First-principles data

## germanium (100)-(2×1) surface whose dimers each carry one OH and one H, with OH always on the same side of the row, etch step (*Ge)2(*GeH)Ge(OH) + HF(g) + H2O(g) → (*Ge)2GeF(OH) + *GeH2 + H2O(g) (HF breaking the Ge-Ge dimer bond, with H2O as the proton's relay), reacting Ge with initial Ge–O 1.80 Å and Ge–Ge 2.44, 2.45, 2.51 Å, 2.51 Å bond cleaved, 1.28 nm² supercell
transition-state theory on HSE06-D3(BJ)//r2SCAN+rVV10 results
remark: r2SCAN+rVV10 missed its lab check on barriers; a higher saddle may lie on the way
base-10 logarithm of the first-order rate constant in s⁻¹ for reaction of the adsorbed reactant at 25 °C: -22.6
base-10 logarithm of the first-order rate constant in s⁻¹ for reaction of the adsorbed reactant at 250 °C: -7.0
base-10 logarithm of the first-order rate constant in s⁻¹ for reaction of the adsorbed reactant at 600 °C: 1.4

## otherwise clean Si(001)-(2×1) surface, reaction SiHCl2* → SiCl2* + H* (decomposition of an adsorbed fragment; the group's H moves to a surface Si atom that is three or more bonds from its site, and its Si atom bonds to a surface Si atom that is two bonds from its site) at the two atoms of one dimer (Si-SiHCl2 and Si-H), surface cell area 2.36 nm²
transition-state theory on rev-vdW-DF2//r2SCAN+rVV10 results
remark: r2SCAN+rVV10 missed its lab check on barriers; a lower path may exist; the reference surface relaxed to a lower form
decadic logarithm of the kinetic constant for passing over the barrier, k in s⁻¹, at 400 °C: 2.4
decadic logarithm of the kinetic constant for passing over the barrier, k in s⁻¹, at 600 °C: 4.8
decadic logarithm of the kinetic constant for passing over the barrier, k in s⁻¹, at 800 °C: 6.2
decadic logarithm of the kinetic constant for passing over the barrier, k in s⁻¹, at 1000 °C: 7.2

## α-cristobalite SiO₂(101) terminated by 4.9 non-geminal single silanol groups per nm², reaction O-CrO2Cl* + H2O → O-CrO2(OH)* + HCl (co-reactant's ligand exchange; following O-H* + CrO2Cl2 → O-CrO2Cl* + HCl; the grafted Cr is bonded to one O of the surface), surface cell area 1.63 nm²
transition-state theory on r2SCAN+rVV10 results
remark: this method missed its lab check on barriers; the products lie above the transition state
log₁₀ of the first-order rate constant for reaction from the adsorbed state, in s⁻¹, at 300 °C: 6.3
log₁₀ of the first-order rate constant for reaction from the adsorbed state, in s⁻¹, at 400 °C: 7.4

## otherwise bare GaAs(110), reaction CH3* + H* → CH4(g) (recombinative desorption) at two bonded surface atoms (Ga-CH3 and Bi-H), surface cell area 1.35 nm²
transition-state theory on ωB97M-V//r2SCAN+rVV10 results
remark: r2SCAN+rVV10 missed its lab check on barriers
decadic logarithm of the kinetic constant for passing over the barrier, k in s⁻¹, at 400 °C: 4.1
decadic logarithm of the kinetic constant for passing over the barrier, k in s⁻¹, at 550 °C: 5.7
decadic logarithm of the kinetic constant for passing over the barrier, k in s⁻¹, at 700 °C: 6.8